Computed values

Q: What does ωB97X-D3(BJ) give for the gas-phase oxidative addition RhCp(CO) + H2 → RhH2Cp(CO)?
A: The d(H–H) of the cleaved bond in the product is 1.87 Å, the H–H Mayer bond order in the product (cleaved bond) is 0.03, the product Rh-H bond length (bond formed by the reaction) is 1.55 Å, the Mayer bond order of the product's new rhodium–hydrogen bond is 0.86 and the Hirshfeld charge of the rhodium atom in the product is 0.25 e.

Q: What does ωB97X-D3(BJ) give for the transition state of the gas-phase addition MoO2I2 + H2 → Mo(OH)2I2 (singlet path)?
A: The d(H–H) of the breaking bond is 1.08 Å, the Mayer bond-order index for the dissociating H-H bond is 0.41, the length of the forming H–O bond is 1.27 Å and the BO_Mayer(H–O) of the forming bond is 0.45.

Q: What does ωB97X-D3(BJ) give for the gas-phase oxidative addition RhCl3 + H2 → RhH2Cl3 (remark: a species has a lower, rearranged form; the bond is only partly broken in the product)?
A: The d(H–H) of the cleaved bond in the product is 1.00 Å, the H–H Mayer bond order in the product (cleaved bond) is 0.37, the product Rh-H bond length (bond formed by the reaction) is 1.56 Å, the Mayer bond order of the product's new rhodium–hydrogen bond is 0.57 and the Hirshfeld charge of the rhodium atom in the product is 0.50 e.

Q: What does ωB97X-D3(BJ) give for the transition state for the gas-phase protolysis reaction SiH2Cl2 + (CH3)2NNH2 → SiHCl2NHN(CH3)2 + H2 (along the singlet reaction coordinate)?
A: The length of the forming H–H bond is 1.10 Å and the MBO of the forming H–H bond is 0.41.

Task: estimate the ωB97X-D3(BJ) result for the transition state for gas-phase oxidative addition of H<sub>2</sub> to RhCl(CO)<sub>2</sub> to give RhH<sub>2</sub>Cl(CO)<sub>2</sub> (step 2 of 2 along the singlet reaction coordinate).
Answer: distance between the two H atoms of the breaking bond 1.34 Å, Mayer bond order of the H-H bond cleaved in the reaction 0.19, Rh–H distance (bond formed in the reaction) 1.54 Å and Rh-H MBO (bond formed on reaction) 0.80

Task: estimate the ωB97X-D3(BJ) result for the gas-phase reaction of Ru(C<sub>6</sub>H<sub>6</sub>) with H<sub>2</sub> giving the oxidative-addition product RuH<sub>2</sub>(C<sub>6</sub>H<sub>6</sub>).
Answer: r_H–H (reacting bond, reactant 2) 0.76 Å and Mayer bond index of the reacting H–H bond of the second reactant 1.00

Task: estimate the ωB97X-D3(BJ) result for the gas-phase reaction HF + SiH(OSiH3)3 → H2 + SiF(OSiH3)3 (second reactant: a molecular model of a hydride; surface modeled: silica).
Answer: H-H distance (new bond in the first product) 0.76 Å, H-H Mayer bond order (new bond in the first product) 1.00, interatomic distance R(Si-F) of the newly created bond in the second product 1.58 Å, Si–F Mayer bond order in the second product (new bond) 1.22 and Hirshfeld partial charge on Si at the reaction center of the second product 0.63 e

Q: What does ωB97X-D3(BJ) give for the addition reaction WO<sub>2</sub>Cl<sub>2</sub> + H<sub>2</sub> → WH(O)(OH)Cl<sub>2</sub> in the gas phase?
A: The d(H–H) of the cleaved bond in the product is 2.49 Å, the H–H Mayer bond order in the product (cleaved bond) is 0.00, the product W-H bond length (bond formed by the reaction) is 1.70 Å, the Mayer bond order of the product's new tungsten–hydrogen bond is 0.93, the product H-O bond length (bond formed by the reaction) is 0.96 Å and the Mayer bond order of the product's new hydrogen–oxygen bond is 0.94.

Task: estimate the ωB97X-D3(BJ) result for the abstraction SiH<sub>3</sub>N(CH<sub>3</sub>)<sub>2</sub>(g) + H(g) → SiH<sub>3</sub>N(CH<sub>2</sub>)(CH<sub>3</sub>)(g) + H<sub>2</sub>(g).
Answer: H–H bond distance (new bond, second product) 0.76 Å and MBO(H–H) for the new bond in product 2 1.00

Task: estimate the ωB97X-D3(BJ) result for the gas-phase addition WO2Cl2 + H2 → W(OH)2Cl2.
Answer: d(H–H) of the cleaved bond in the product 4.25 Å, H–H Mayer bond order in the product (cleaved bond) 0.00, product H-O bond length (bond formed by the reaction) 0.97 Å, Mayer bond order of the product's new hydrogen–oxygen bond 0.94 and Hirshfeld charge of the tungsten atom in the product 0.62 e

Task: estimate the ωB97X-D3(BJ) result for the gas-phase oxidative addition CoCp(CO) + H2 → CoH2Cp(CO).
Answer: d(H–H) of the cleaved bond in the product 1.75 Å, H–H Mayer bond order in the product (cleaved bond) 0.04, product Co-H bond length (bond formed by the reaction) 1.44 Å, Mayer bond order of the product's new cobalt–hydrogen bond 0.79 and Hirshfeld charge of the cobalt atom in the product 0.00 e

Task: estimate the ωB97X-D3(BJ) result for an intermediate in the oxidative addition reaction Pt(PF<sub>3</sub>)<sub>3</sub> + H<sub>2</sub> → PtH<sub>2</sub>(PF<sub>3</sub>)<sub>3</sub> in the gas phase (singlet, both breaking and forming bonds present).
Answer: distance between the two H atoms of the breaking bond 0.83 Å, Mayer bond order of the H-H bond cleaved in the reaction 0.73, Pt–H distance (bond formed in the reaction) 1.90 Å and Pt-H MBO (bond formed on reaction) 0.25

Task: estimate the ωB97X-D3(BJ) result for the abstraction SiH<sub>2</sub>I<sub>2</sub>(g) + H(g) → SiHI<sub>2</sub>(g) + H<sub>2</sub>(g).
Answer: H–H bond distance (new bond, second product) 0.76 Å and MBO(H–H) for the new bond in product 2 1.00